Simulation summary

[r2SCAN] NaO₄ (C2/m, #12): computed band gap = 0.58 eV
[PBE] Au₂Lu (I4/mmm, #139): heat of formation = -0.86 eV per atom
[PBE] NaSmTe₂ (Fd3̄m, #227): theoretical density = 5.39 g/cm3, decomposition energy ΔEd (compound minus competing phases) = -77 meV atom⁻¹
[r2SCAN+D4] BF₅H₃P (Cm, #8): net spin moment = 0.00 μ_B/atom